* Si3GeS4Se4 (P1): PET-OMAD-S+D3(BJ) (machine-learned potential) formation energy per atom -0.5 eV atom⁻¹